First-principles data

1. Si on Hf's site in amorphous Hf41Si11N48, mean over sites: DFT (r2SCAN) (remark: not checked against measurements; a learned potential made the glass; some hops don't start from their lowest state; only 2 sites gave a value; sites were chosen for an easy hop of the host's atom) binding energy to a neighboring Hf vacancy (positive = attractive) -0.01 eV, Q − Q_self for the vacancy hop, with Hf as the self-diffusing atom (barrier difference less binding) -0.87 eV